First-principles data

At the HSE06 (partly with r²SCAN force constants) + T-matrix and Boltzmann transport level, a substitutional hydrogen impurity at the selenium site in zinc-blende ZnSe [F4̄3m, #216] (charge state +1, off-center H, free-carrier scattering neglected, defect concentration 1×10²⁰ cm⁻³) (remark: the same calculation in r2SCAN missed its lab check on dopants that give free carriers; the defect's scattering is probably a little low) shows a relative decrease in lattice thermal conductivity κ_L at 300 K of 46 % and an additional thermal resistivity at 300 K of 49 m K/kW.